First-principles data

BeCdSe5Zn3 (#44) | DFT (PBEsol) | harmonic mean of the directional hole effective masses 0.259 m_0 | G_VRH 27.57 GPa | polycrystalline Young's modulus (Hill) 72.40 GPa | Poisson's ratio (Voigt–Reuss–Hill average) 0.313 | longitudinal sound speed in the polycrystalline material 4.364 km s⁻¹
Pb2SSe2Sn (#164) | r2SCAN meta-GGA (remark: doubtful: the gap is so narrow that the bands may be inverted) | harmonic mean of the directional hole effective masses 0.099 m_0
LaGaOSe2 (Pbcm) | BEEF-vdW (remark: doubtful) | harmonic mean of the directional hole effective masses 0.518 m_0
AlF6Rh (#148) | HLE17 (remark: doubtful) | harmonic mean of the directional hole effective masses 6.449 m_0
RhTeY (#216) | r2SCAN meta-GGA | harmonic mean of the directional hole effective masses 0.157 m_0
In3O7P (#160) | AM05 (remark: doubtful) | harmonic mean of the directional hole effective masses 3.039 m_0
CaCu2Se2 (#164) | OFR2 | harmonic mean of the directional hole effective masses 0.288 m_0
HgPb3Se3Te (#160) | r2SCAN meta-GGA | harmonic mean of the directional hole effective masses 0.679 m_0
Br5CaClPb2 (#8) | r2SCAN+rVV10 | harmonic mean of the directional hole effective masses 1.981 m_0 | maximum phonon frequency at Γ (simulation cell) 236.6 cm⁻¹ | energy of mixing ΔE_mix (reference states: CaPb2Br6 and CaPb2Cl6, both in space group C2/m) -3.400 meV/atom
ordered K0.25Na0.25Li0.5BeSb0.25P0.75 (#8) | DFT (PBEsol) (remark: doubtful) | harmonic mean of the directional hole effective masses 0.323 m_0
Cs2WO4 (I-42m) | DFT (PBEsol) (remark: doubtful) | harmonic mean of the directional hole effective masses 6.090 m_0
ordered K1.5Na0.5Se (#115) | DFT (PBEsol) (remark: doubtful: two programs disagree under PBEsol) | harmonic mean of the directional hole effective masses 2.954 m_0
ordered ZnGe0.5Si0.5P2 (#121) | DFT (PBEsol) | harmonic mean of the directional hole effective masses 0.216 m_0 | G_VRH 52.08 GPa | polycrystalline Young's modulus (Hill) 130.6 GPa | C11 134.3 GPa | C12 65.17 GPa
AuSe3SrY (#63) | r2SCAN-L | harmonic mean of the directional hole effective masses 0.447 m_0
AlPtTa (#216) | MS2 | harmonic mean of the directional hole effective masses 0.204 m_0
S3SnSr (#167) | r2SCAN meta-GGA | harmonic mean of the directional hole effective masses 0.572 m_0